DFT results

Compound  Symmetry  Case  Theory  Remark  Result
InGaZnO4  P2/m  Hf on In's site next to a vacancy of In, Ga and Zn ordered in rows, charge -1, spin 1/2, on the In site with 6 O at a mean 2.19 Å and the In site with 6 O at a mean 2.19 Å, about C1 symmetry, nucleus: In with 6 O at 2.13 to 2.21 Å, 5.06 Å from the atom with the most spin  PBEsol on HSE06 geometries  -  atomic spin population (Voronoi partitioning) 0.000 electrons
gaseous Mo((CH3)3CN)2(N(CH3)2)2  -  -  PBE0-D3(BJ)  -  shortest Mo-N distance from centre to ligand 1.740 Å; d<sub>max</sub>(Mo-N), central Mo to ligand N 1.96 Å; IAO partial charge of the central Mo atom 1.40 e; atoms-in-molecules (AIM) charge of the central Mo 2.31 e
amorphous ternary oxide containing gallium and zinc in a mole ratio of 1 to 1  -  Zn atom (bonded to 4 O; to 5 O without the defect; 3.39 Å from the defect) at an O vacancy holding one H (charge +1; as H on metal; the missing O was bonded to 1 Ga and 3 Zn; nearest metals Zn at 1.7 Å, Zn at 1.8 Å, Zn at 2.6 Å, Ga at 3.2 Å and Ga at 3.2 Å)  LAK on r2SCAN geometries  such values missed their lab check; a learned potential made the glass; includes a lasting rearrangement of the glass; the sign means little, as η is near 1  QCC C_Q for Zn-67 13.7 MHz
single In atom on S-deficient freestanding monolayer 1T-HfS<sub>2</sub>, with a closest pair of S atoms removed from the top and bottom surfaces  -  where it lands  r2SCAN+rVV10  the spin state depends on the k-mesh  m<sub>Hirshfeld</sub>(In) 0.07 μ_B; net spin moment 1 μ_B
the gas-phase reaction SnMe3(OMe) → SnHMe3 + HCHO  -  -  PBE0-D3(BJ)  -  magnitude of the imaginary vibrational frequency at the first-order saddle point 447 cm^-1; length of the C-H bond being cleaved at the first-order saddle point 1.363 Å; length of the Sn-O bond being cleaved at the first-order saddle point 2.482 Å; forming Sn-H bond length in the transition state 1.907 Å
bare GaN(10-10)  -  C atom (in C2H6N; bonded to 3 H and N; one of 2 alike) of the adsorbed product of the step SiMe3(NMe2) → SiMe3* + NMe2*, coverage 1.01 per nm²  HSE06 ΔSCF on r2SCAN+rVV10 geometries  not checked against measurements; the product may have lower forms  binding-energy offset of the C 1s XPS peak from that of C bonded to 3 H and one N in gas-phase N-(trimethylsilyl)dimethylamine -1.32 eV
the reaction CH3N(C)CH2CH* → CH3N(C)CH2C* + H* on Al/Co-terminated CoAl(110)  -  -  harmonic transition-state theory on optB88-vdW//rev-vdW-DF2  the same calculation in rev-vdW-DF2 missed its lab check on barriers; the program warned about an electronic state  decadic logarithm of the forward rate coefficient in s⁻¹ at 200 °C 12.5; decadic logarithm of the forward rate coefficient in s⁻¹ at 300 °C 12.7; decadic logarithm of the forward rate coefficient in s⁻¹ at 400 °C 12.8; log10 of the reverse rate coefficient in s⁻¹ per surface site at 300 °C, for unit coverages of the reacting species 6.4
neutral loss of OH on electron ionization of gaseous HfF(OH)<sub>3</sub> (products: HfF(OH)<sub>2</sub>⁺ + OH + 2 e⁻)  -  -  ωB97M-V//ωB97X-D3(BJ)  not checked against measurements  minimum energy thermochemically required for the reaction at 0 K 12.58 eV
Si  -  (Au<sub>Si</sub>–B<sub>Si</sub>) defect complex, charge 0, spin 1, about C1 symmetry, nucleus: Si with 4 Si at 2.35 to 2.36 Å, 6.82 Å from the atom with the most spin  r2SCAN on HSE06 geometries  the ground state is unsure; the isotropic part lacks core polarization  A<sub>iso</sub>(²⁹Si) -13.3 MHz; anisotropic ²⁹Si hyperfine constant b (A∥ = a + 2b) -2.36 MHz
gas-phase dissociation Si(OH)(OtBu)3 → Si(OtBu)3 + OH  -  -  B2GP-PLYP-D3(BJ)//ωB97X-D3(BJ)  not checked against measurements  BDE(0 K) 5.85 eV
MIM structure with a monoclinic ZrO<sub>2</sub>(010) dielectric, TiN(001) electrodes and 5.5 × 10¹⁴ cm⁻² of excess O  -  N atom (bonded to 5 Ti at 2.03 to 2.27 Å; 3.1 Å from the defect's centre; in the electrode's outer plane) at interstitial O (1.8 Å into the monoclinic ZrO2(010) from the electrode's outer plane) in a stack  r2SCAN ΔSCF  atoms' shifts narrowly missed their lab check; one small model of the interface; includes a wider rearrangement of the stack  N 1s binding energy shift with respect to the same atom without the defect -0.17 eV
asymmetric 26.5° grain boundary (7 -12 4)/(-13 -6 2) (Σ19) in fcc Rh  -  -  r2SCAN + Landauer transport  this method missed its lab check  AR 0.414 fΩ m²; electron reflection coefficient R (mean), (7 -12 4) side incidence 48.8 %; electron reflection coefficient R (mean), (-13 -6 2) side incidence 49.5 %; Landauer conductance divided by cross-sectional area 1.188 ×10¹⁵ S/m²